Calculated properties

AlBS3 (Cmc21) | r²SCAN | r2SCAN gap without the coupling 2.57 eV
monoclinic ordered K0.5Na1.5AgP (Pm) | r²SCAN | r2SCAN gap without the coupling 1.04 eV
monoclinic C16H17N5O2 (Cc) | r²SCAN | r2SCAN gap without the coupling 2.96 eV
monoclinic KAlTe2 (C2/c) | r²SCAN | r2SCAN gap without the coupling 2.51 eV
monoclinic AgTeAt (C2/m) | r²SCAN | r2SCAN gap without the coupling 0.45 eV
tetragonal Cs2Rb3Br3F2 (I4/mmm) | r²SCAN | r2SCAN gap without the coupling 4.68 eV
monoclinic Na3TlY2O6 (C2/m) | r²SCAN | r2SCAN gap without the coupling 2.50 eV
monoclinic Sr2GeAs2 (P21/c) | r²SCAN | r2SCAN gap without the coupling 0.71 eV